{"formula": "AlRuO3", "sg": "Pm-3m, no. 221", "xc": "revPBE", "remark": "not the ground state", "formation enthalpy [eV atom⁻¹]": -0.91}
{"formula": "WMoGe2Si2", "sg": "Cm, no. 8", "xc": "SCAN", "formation enthalpy [eV atom⁻¹]": -0.20}
{"formula": "WMoZn12", "sg": "R-3m, no. 166", "xc": "MACE-MPA-0 (machine-learned potential)", "formation enthalpy [eV atom⁻¹]": 0.00}
{"formula": "GeTiO3", "sg": "Pm-3m, no. 221", "xc": "DFT (r2SCAN)", "formation enthalpy [eV atom⁻¹]": -2.15}
{"formula": "Hf4CN3", "sg": "C2/m", "case": "started as C2/m (form 1)", "xc": "DFT (LDA)", "remark": "doubtful: it includes the strain energy of another functional's geometry", "formation enthalpy [eV atom⁻¹]": -1.95}
{"formula": "TaTi2Al6", "sg": "C222, no. 21", "xc": "DFT (PBEsol)", "formation enthalpy [eV atom⁻¹]": -0.11}
{"formula": "MgCaZnO3", "sg": "P3m1, no. 156", "xc": "MACE-MPA-0 (machine-learned potential)", "formation enthalpy [eV atom⁻¹]": -2.35}
{"formula": "W2NbC3", "sg": "P-3m1", "xc": "SevenNet-0 (machine-learned potential)", "remark": "doubtful: it relaxed to a cell whose proportions differ from the given one's by over 8%", "formation enthalpy [eV atom⁻¹]": -0.09}